Simulation summary

Compound; Space group; experimental value; Theory; Result
InNpI6; C2; -; r2SCAN+rVV10 shifted to the HSE06 gap; "refractive index (589 nm, nearly ⊥ ab plane) 2.28; index of refraction at 589 nm along a principal axis tilted 30° from a 2.46; index of refraction at 589 nm along a principal axis tilted 29° from b 2.76"
P4O3S6; P21/m; -; r2SCAN+rVV10 shifted to the HSE06 gap; "refractive index (589 nm, nearly ⊥ ab plane) 2.12; nb(589 nm) 2.13; index of refraction at 589 nm along a principal axis tilted 4° from a 2.22"
BaMg3(CO3)4; R32; -; r2SCAN shifted to the HSE06 gap; "n⊥c (λ = 589 nm) 1.71; c-axis refractive index at 589 nm 1.55"
MgInTiS4; Imma; -; r2SCAN shifted to the HSE06 gap; "index of refraction along a at a wavelength of 589 nm 2.74; nb(589 nm) 2.76; c-axis refractive index at 589 nm 3.18"
Ge2MoO6; C2/c; -; r2SCAN+U shifted to the HSE06 gap; "index of refraction at 589 nm for light polarized 39° from the c-axis 1.92; index of refraction at 589 nm along a principal axis tilted 19° from a 2.13; nb(589 nm) 2.16"
HgPoI; C2/m; -; r2SCAN+rVV10 shifted to the HSE06 gap; "nb(589 nm) 3.16; index of refraction at 589 nm for light polarized 30° from the c-axis 3.15; index of refraction at 589 nm along a principal axis tilted 36° from a 4.35"
minrecordite (CaZn(CO3)2); -; refractive index 1.75 (minrecordite, at 589 nm, in the basal plane), refractive index 1.55 (minrecordite, at 589 nm, along c); r2SCAN shifted to the HSE06 gap; "n⊥c (λ = 589 nm) 1.76; c-axis refractive index at 589 nm 1.57"
Ba2CaBi2 intermetallic; Ibam; -; r2SCAN shifted to the HSE06 gap + SOC; "index of refraction along a at a wavelength of 589 nm 4.05; nb(589 nm) 3.27; c-axis refractive index at 589 nm 3.46"
Cs2TiTeSe2; Cmcm; -; r2SCAN+rVV10 shifted to the HSE06 gap; "index of refraction along a at a wavelength of 589 nm 2.51; nb(589 nm) 2.94; c-axis refractive index at 589 nm 2.24"
C40H26Br2; C2; -; r2SCAN+rVV10 shifted to the HSE06 gap; "nb(589 nm) 1.85; index of refraction at 589 nm for light polarized 46° from the c-axis 1.86; index of refraction at 589 nm along a principal axis tilted 25° from a 2.32"
strontium lanthanum tantalum oxide (Sr2LaTa3O11); Immm; -; r2SCAN shifted to the HSE06 gap; "index of refraction along a at a wavelength of 589 nm 2.04; nb(589 nm) 2.07; c-axis refractive index at 589 nm 2.03"
potassium copper oxide (K3CuO3); P-1; -; r2SCAN shifted to the HSE06 gap; "index of refraction at 589 nm along a principal axis tilted 41° from a 1.68; refractive index (589 nm, nearly ⊥ ab plane) 2.05; index of refraction at 589 nm along a principal axis tilted 41° from b 2.47"
lanthanum technetium oxide (La3TcO7); Cmcm; -; r2SCAN shifted to the HSE06 gap; "index of refraction along a at a wavelength of 589 nm 1.93; nb(589 nm) 2.10; c-axis refractive index at 589 nm 2.32"
CaSbO2At; Cmcm; -; r2SCAN shifted to the HSE06 gap; "index of refraction along a at a wavelength of 589 nm 2.49; nb(589 nm) 2.33; c-axis refractive index at 589 nm 2.42"
strontium chromium uranium nitride (SrCrU2N5); Immm; -; r2SCAN shifted to the HSE06 gap; "index of refraction along a at a wavelength of 589 nm 4.38; nb(589 nm) 3.56; c-axis refractive index at 589 nm 3.60"
Cs2(OH)At; P21/m; -; r2SCAN shifted to the HSE06 gap + SOC; "nb(589 nm) 1.81; index of refraction at 589 nm along a principal axis tilted 43° from a 1.82; index of refraction at 589 nm for light polarized 23° from the c-axis 1.83"
SrBe2MnF8; C2/m; -; r2SCAN+U shifted to the HSE06 gap; "nb(589 nm) 1.40; index of refraction for 589 nm light polarized perpendicular to the bc-plane 1.40; c-axis refractive index at 589 nm 1.42"
SmBiO2Br2; P4mm; -; r2SCAN+rVV10 shifted to the HSE06 gap; "n⊥c (λ = 589 nm) 2.40; c-axis refractive index at 589 nm 2.27"
Y2ScCrS6; P21/c; -; r2SCAN shifted to the HSE06 gap; "index of refraction at 589 nm along a principal axis tilted 27° from a 2.98; nb(589 nm) 3.15; index of refraction at 589 nm for light polarized 60° from the c-axis 3.21"
AgAsO4; C2/c; -; r2SCAN shifted to the HSE06 gap; "nb(589 nm) 2.07; index of refraction at 589 nm along a principal axis tilted 48° from a 2.35; index of refraction at 589 nm for light polarized 41° from the c-axis 2.48"
TlReO2F4; P-421m; -; r2SCAN+rVV10 shifted to the HSE06 gap; "n⊥c (λ = 589 nm) 1.88; c-axis refractive index at 589 nm 1.84"
AgCu2ZrCl8; P-1; -; r2SCAN+rVV10 shifted to the HSE06 gap; "index of refraction at 589 nm along a principal axis tilted 38° from b 1.84; index of refraction at 589 nm for light polarized 42° from the c-axis 1.90; index of refraction at 589 nm along a principal axis tilted 38° from a 2.08"
Ba2HgZnO2Se2; P3m1; -; r2SCAN shifted to the HSE06 gap; "n⊥c (λ = 589 nm) 2.77; c-axis refractive index at 589 nm 2.32"
C9H10N3O9Sm; P-1; -; r2SCAN+rVV10 shifted to the HSE06 gap; "index of refraction at 589 nm along a principal axis tilted 47° from a 1.54; index of refraction at 589 nm for light polarized 14° from the c-axis 1.83; index of refraction at 589 nm along a principal axis tilted 55° from a 1.94"
palladium sulfide (Pd2S3); Pmmn; -; r2SCAN+rVV10 shifted to the HSE06 gap; "index of refraction along a at a wavelength of 589 nm 4.21; nb(589 nm) 5.17; c-axis refractive index at 589 nm 3.42"
NaSrAmWO6; Cm; -; r2SCAN shifted to the HSE06 gap; "nb(589 nm) 2.03; index of refraction at 589 nm for light polarized 5° from the c-axis 2.04; index of refraction at 589 nm approximately perpendicular to the bc-plane 2.08"
Li3OsBr8; C222; -; r2SCAN+rVV10 shifted to the HSE06 gap; "index of refraction along a at a wavelength of 589 nm 2.25; nb(589 nm) 1.69; c-axis refractive index at 589 nm 1.58"
cesium lithium mercury fluoride (CsLiHgF4); P21/m; -; r2SCAN shifted to the HSE06 gap; "nb(589 nm) 1.58; index of refraction at 589 nm for light polarized 36° from the c-axis 1.60; index of refraction at 589 nm along a principal axis tilted 44° from a 1.60"
KTe3O6F; R-3; -; r2SCAN shifted to the HSE06 gap; "n⊥c (λ = 589 nm) 2.09; c-axis refractive index at 589 nm 1.90"
Cd2TeS; I-42d; -; r2SCAN+rVV10 shifted to the HSE06 gap; "n⊥c (λ = 589 nm) 2.81; c-axis refractive index at 589 nm 2.78"
rubidium thallium nickel bromide (RbTlNiBr4); P21/m; -; r2SCAN+U+rVV10 shifted to the HSE06 gap; "index of refraction at 589 nm along a principal axis tilted 30° from a 1.93; index of refraction at 589 nm for light polarized almost perpendicular to the ac-plane 1.94; index of refraction at 589 nm for light polarized 8° from the c-axis 2.03"
cesium sodium ruthenium fluoride (CsNaRuF6); P312; -; r2SCAN shifted to the HSE06 gap; "n⊥c (λ = 589 nm) 1.49; c-axis refractive index at 589 nm 1.48"